r2SCAN meta-GGA gives BaNbTeO6 (space group P-31c, No. 163) an imaginary dielectric function ε_2 (interband only) at 3 eV of 0.03 and an imaginary dielectric function ε_2 (interband only) at 5 eV of 1.7.

r2SCAN meta-GGA gives Ta5Zn (space group Cmmm) an imaginary dielectric function ε_2 (interband only) at 0.5 eV of 92, an imaginary dielectric function ε_2 (interband only) at 0.75 eV of 54, an imaginary dielectric function ε_2 (interband only) at 1 eV of 37, an imaginary dielectric function ε_2 (interband only) at 1.25 eV of 34, an imaginary dielectric function ε_2 (interband only) at 1.5 eV of 28 and an imaginary dielectric function ε_2 (interband only) at 2 eV of 27.

r2SCAN meta-GGA predicts that LaSc2Pd3 (space group P4/mmm, No. 123) has an imaginary dielectric function ε_2 (interband only) at 3 eV of 7.2 and an imaginary dielectric function ε_2 (interband only) at 5 eV of 11.

r2SCAN meta-GGA predicts that Ru2Pt (space group P-3m1, No. 164) has an imaginary dielectric function ε_2 (interband only) at 0.5 eV of 132, an imaginary dielectric function ε_2 (interband only) at 0.75 eV of 101, an imaginary dielectric function ε_2 (interband only) at 1 eV of 82, an imaginary dielectric function ε_2 (interband only) at 1.25 eV of 66, an imaginary dielectric function ε_2 (interband only) at 1.5 eV of 72 and an imaginary dielectric function ε_2 (interband only) at 2 eV of 37.

r2SCAN meta-GGA gives Sc5RhCu4 (space group P4/mmm, No. 123) an imaginary dielectric function ε_2 (interband only) at 3 eV of 7.8 and an imaginary dielectric function ε_2 (interband only) at 5 eV of 9.0.

r2SCAN meta-GGA predicts that TiNbAuZn (space group Pmmm) has an imaginary dielectric function ε_2 (interband only) at 3 eV of 17 and an imaginary dielectric function ε_2 (interband only) at 5 eV of 4.7.

r2SCAN meta-GGA gives MgRu6P4 (space group P-6m2, No. 187) an imaginary dielectric function ε_2 (interband only) at 0.5 eV of 39, an imaginary dielectric function ε_2 (interband only) at 0.75 eV of 43, an imaginary dielectric function ε_2 (interband only) at 1 eV of 35, an imaginary dielectric function ε_2 (interband only) at 1.25 eV of 35, an imaginary dielectric function ε_2 (interband only) at 1.5 eV of 29 and an imaginary dielectric function ε_2 (interband only) at 2 eV of 24.

r2SCAN meta-GGA gives Mg2NiAuN (space group P4/mmm) an imaginary dielectric function ε_2 (interband only) at 3 eV of 8.9 and an imaginary dielectric function ε_2 (interband only) at 5 eV of 5.5.

r2SCAN meta-GGA predicts that Y2Cu2Ga3 (space group Cmcm, No. 63) has an imaginary dielectric function ε_2 (interband only) at 0.5 eV of 68, an imaginary dielectric function ε_2 (interband only) at 0.75 eV of 43, an imaginary dielectric function ε_2 (interband only) at 1 eV of 30, an imaginary dielectric function ε_2 (interband only) at 1.25 eV of 16, an imaginary dielectric function ε_2 (interband only) at 1.5 eV of 16 and an imaginary dielectric function ε_2 (interband only) at 2 eV of 15.

r2SCAN meta-GGA gives PdPt6In (space group P4/mmm, No. 123) an imaginary dielectric function ε_2 (interband only) at 3 eV of 12 and an imaginary dielectric function ε_2 (interband only) at 5 eV of 4.9.

r2SCAN meta-GGA predicts that Zr4AsN2S (space group P-6m2) has an imaginary dielectric function ε_2 (interband only) at 0.5 eV of 27, an imaginary dielectric function ε_2 (interband only) at 0.75 eV of 20, an imaginary dielectric function ε_2 (interband only) at 1 eV of 25, an imaginary dielectric function ε_2 (interband only) at 1.25 eV of 24, an imaginary dielectric function ε_2 (interband only) at 1.5 eV of 27 and an imaginary dielectric function ε_2 (interband only) at 2 eV of 18.

r2SCAN meta-GGA gives BaNi2Sn2 (space group C2/m, No. 12) an imaginary dielectric function ε_2 (interband only) at 3 eV of 7.9 and an imaginary dielectric function ε_2 (interband only) at 5 eV of 6.2.